{"formula": "ordered Sn₀.₀₆₂₅Ge₀.₅₆₂₅Si₀.₃₇₅", "sg": "P3m1", "xc": "PET-MAD-S 1.6 (machine-learned potential)", "polycrystalline shear modulus in the Voigt-Reuss-Hill approximation [GPa]": 42.09, "polycrystalline Young's modulus (Hill) [GPa]": 105.5, "C11 [GPa]": 130.9, "C12 [GPa]": 46.09, "C13 [GPa]": 33.66, "C33 [GPa]": 152.3}
{"formula": "Ag2Pb3", "sg": "P-3m1", "xc": "PET-OMat-S (machine-learned potential)", "polycrystalline shear modulus in the Voigt-Reuss-Hill approximation [GPa]": 7.77, "polycrystalline Young's modulus (Hill) [GPa]": 22.02, "C11 [GPa]": 54.42, "C12 [GPa]": 41.07, "C13 [GPa]": 37.13, "C33 [GPa]": 61.09}
{"formula": "aluminum nitride", "sg": "P-6m2", "observed": "AlN (hexagonal, P63mc): formation enthalpy = -318 kJ/mol (298 K)", "xc": "PET-MAD-S 1.6 (machine-learned potential)", "heat of formation [eV atom⁻¹]": -0.9}
{"formula": "GeSi₂N₄", "sg": "Cc", "case": "(001)-plane biaxial strain: -3%, cell clamped out of plane", "xc": "GFN1-xTB (tight binding)", "E_strain [meV per atom]": 28.66, "average in-plane stress (tensile positive) [GPa]": -14.99}
{"formula": "HfSi2O6", "sg": "C2", "case": "-0.8% biaxial strain in the (001) plane", "xc": "HSE06@PBE", "calculated energy gap [eV]": 6.8}
{"formula": "potassium fluorosilicate", "sg": "Fm-3m", "case": "(111)-plane biaxial strain: +1%, cell clamped out of plane", "xc": "DFT (LDA)", "mean NN distance [angstrom]": 1.936, "shortest K–neighbor distance in the first coordination shell [angstrom]": 2.775, "distance from K to its farthest first-shell neighbor [angstrom]": 2.792}
{"formula": "Ta₃WC₄", "sg": "C2/m", "case": "ordered C2/m structure with 46% unlike-atom pairs", "xc": "SevenNet-l3i5 (machine-learned potential)", "mean atomic volume [Å³/atom]": 11}
{"formula": "Pd₂As", "sg": "Cmc2₁", "case": "+1.5% biaxial strain parallel to (001)", "xc": "SCAN", "near-Fermi-level density of states (DOS, window half-width ≈ 0.4 eV) [states/eV per atom]": 0.362}
{"formula": "ordered Zn₀.₅Cd₀.₅PbO₂", "sg": "P4mm", "xc": "r2SCAN+rVV10", "heat of formation [eV atom⁻¹]": -1.2}
{"formula": "FeMn₂Ni", "sg": "P2/m", "xc": "PET-OMat-S (machine-learned potential)", "heat of formation [eV atom⁻¹]": 0.0}
{"formula": "ordered Hg₀.₄Cd₀.₆S₀.₈Se₀.₂", "sg": "R3m", "xc": "DFT-r2SCAN", "remark": "doubtful: it includes the strain energy of another functional's geometry", "heat of formation [eV atom⁻¹]": -0.5}
{"formula": "ordered Sn₀.₂₅Ge₀.₆₂₅Si₀.₁₂₅", "sg": "P3m1", "case": "+3.6% [0001]/[11-20] shear strain", "xc": "PBE+D3(BJ)", "calculated energy gap [eV]": 0.0}